First-principles data

ZrNb2WC4 (C2/m)
functional: HISS
computed band gap: 0.00 eV

C6H2Cl2O4 (P21/c), at 3 GPa
functional: rVV10
computed band gap: 0.75 eV

TiMoCo6 (P-6m2), at 4 GPa
functional: r2SCAN
computed band gap: 0.00 eV

Bi2WO6 (C2/m), -2% biaxial strain in the (100) plane
functional: HSE06
computed band gap: 3.04 eV

In3Sb2As (I-4m2)
functional: MN15-L
computed band gap: 0.00 eV

Zn4SeTe2S (Cm), -0.8% uniaxial strain along [001]
functional: HSE06
computed band gap: 1.87 eV

Ca2CsKSb2 (#99), cell parameters taken from CsKCa2Bi2
functional: MVS
computed band gap: 2.23 eV

Co3Ga2In2 (#166)
functional: N12
computed band gap: 0.00 eV